Simulation summary

r2SCAN ΔSCF on HSE06 geometries predicts that an O atom (bonded to 2 In at 2.07 to 2.11 Å and 1 W at 2.22 Å; bonded to the added W; 6.0 Å into the amorphous InGaZnO4 from the other interface) at W on Ga's site with added H (charge +4; 6.8 Å into the amorphous InGaZnO4 from the interface) in a stack of a-SiO2/a-InGaZnO4 stack (remark: atoms' shifts narrowly missed their lab check; one small model of the interface; includes a wider rearrangement of the stack; an unsure alignment) has a core-level O 1s binding-energy shift (relative to the mean line inside the amorphous InGaZnO4 without the defect) of 0.67 eV.
r2SCAN ΔSCF predicts that an O atom (of a hydroxyl; neighbours Ga at 1.86 Å (which has 5 O), In at 2.24 Å (6 O); H at 0.996 Å; 1.0 Å from the defect) at interstitial H (charge +1; as a hydroxyl; nearest metals Ga at 2.4 Å, In at 2.6 Å, In at 2.8 Å, In at 2.9 Å and Zn at 3.2 Å) in a-InGaZnO (In:Ga:Zn = 10:1:1) (remark: a learned potential made the glass; includes a lasting rearrangement of the glass; without the cell's charged background, about 0.2 eV higher per unit of positive charge) has a core-level O 1s binding-energy shift (relative to its element's mean in the defect-free film) of 1.48 eV.
HSE06 ΔSCF predicts that an O atom (bonded to 4 Ga at 1.97 to 2.19 Å; 0.1 Å from the defect's centre; 1.5 Å into the GaN from the interface at the Ga face (0001) of GaN) at an N vacancy (charge +1; 1.5 Å into the GaN from the interface at the Ga face (0001) of GaN) in a stack of Al2O3 on GaN(0001) (remark: atoms' shifts narrowly missed their lab check; one small model of the interface; the glass has partly ordered; includes a wider rearrangement of the stack; atoms move off their sites; includes this model's interface dipole) has a core-level O 1s binding-energy shift (relative to the mean line inside the amorphous Al2O3 without the defect) of 0.27 eV.
r2SCAN ΔSCF on r2SCAN+rVV10 geometries predicts that an O atom (in OH; bonded to H, and to 2 La of the surface; accepting an H bond from O) of reacted H2O2 (split into 2 × OH (on La)) on adsorbate-free hexagonal La2O3(0001) (coverage 0.83 × 10¹⁴ cm⁻²) (remark: its lab check passed, but had no case like this; the substrate's O line converged slowly; other products may be lower; a little less sure, as it converged slowly) has a core-level O 1s binding-energy shift (relative to the substrate's own line) of 2.01 eV and a final-state (screening) part of the O 1s shift (relative to the substrate's own line) of 1.48 eV.
HSE06 ΔSCF on r2SCAN geometries gives an O atom (neighbours Zn at 1.93 Å (which has 4 O), Ga at 1.95 Å (4 O), Zn at 2.07 Å (4 O), Zn at 2.16 Å (4 O)) in a-GaZnO (Ga:Zn = 1:1) (melt-quench model no. 8, without defects) (remark: not checked against measurements; a learned potential made the glass) a core-level O 1s binding-energy shift (relative to its element's mean in the defect-free film) of 0.15 eV.
PBEsol ΔSCF on r2SCAN geometries predicts that a Hf atom occupying an In lattice site adjacent to a Mg atom occupying an In lattice site in c-In2O3 (charge 0, on the In site with 6 O at 2.13 to 2.23 Å and the In site with 6 O at 2.18 Å, atom: O with 1 Hf at 2.12 Å, 2 In at 2.13 to 2.21 Å and 1 Mg at 2.20 Å, 2.1 Å from the defect) (remark: such values missed their lab check) has a core-level O 1s binding-energy shift (relative to the perfect crystal) of -0.08 eV.
r2SCAN ΔSCF gives an Al atom occupying a Ga lattice site adjacent to a Ca atom occupying a Ga lattice site in beta-Ga2O3 in C2/m (charge -1, on the Ga site with 6 O at 1.94 to 2.07 Å, atom: O with 1 Ga at 1.80 Å, 1 Al at 1.82 Å and 1 Ca at 2.21 Å, 1.8 Å from the defect) (remark: such values missed their lab check) a core-level O 1s binding-energy shift (relative to the same site in the perfect crystal) of -1.09 eV, a core-level O 1s binding-energy shift (relative to the mean over O's sites in the perfect crystal) of -1.32 eV, an initial-state part of the O 1s shift (relative to the same site in the perfect crystal) of -1.37 eV and a final-state (screening) part of the O 1s shift (relative to the same site in the perfect crystal) of 0.28 eV.
r2SCAN ΔSCF on HSE06 geometries gives an O atom (bonded to 1 Si at 1.58 Å and 1 Hf at 2.07 Å with an angle of 97°; 4.7 Å from the defect's centre; 0.5 Å into the amorphous SiO2 from the interface) at an O vacancy (charge 0; 3.0 Å into the orthorhombic Hf0.5Zr0.5O2 from the interface) in a stack of (100)-oriented orthorhombic Hf0.5Zr0.5O2 on amorphous SiO2 (remark: atoms' shifts narrowly missed their lab check; one small model of the interface; the alloy is an ordered stand-in) a core-level O 1s binding-energy shift (relative to the same atom without the defect) of 0.00 eV.